First-principles data

galena (PbS) in Fm-3m, I_S defect by HSE06 -> shortest I–Pb bond length, q = +1 3.21 Å, off-center displacement of I (charge state +1) 0.01 Å